Simulation summary

Crystal, Symmetry, Method, Bulk modulus [GPa]
V5Mo4Fe, P4/mmm, r2SCAN, 212
LaAg2CuF8, P-1, r2SCAN, 69
Mg3Rh4Al, R-3m, r2SCAN, 148
SrMg2Au2In, P-3m1, r2SCAN, 51
Ni5PdB2, Immm, r2SCAN, 218
Mg3Pd4Al, I4/mmm, r2SCAN, 117
Zr2CuAu3Al2, P3m1, r2SCAN, 146
Y2CrO6, I-42m, r2SCAN, 133
Ag3Zn4F12, Im-3, r2SCAN, 101
La2AuIn8, P4/mmm, r2SCAN, 58
Ba6Ag2In, Immm, r2SCAN, 15
Zr3NiRu2, P4/mmm, r2SCAN, 171
La3SeS2, Immm, r²SCAN+rVV10, 83
ZnCrF6, R-3, r²SCAN+U, 32
Ta4Ni2C, Fd-3m, r2SCAN, 244
Tb2Ni12P7, P-6, r2SCAN, 186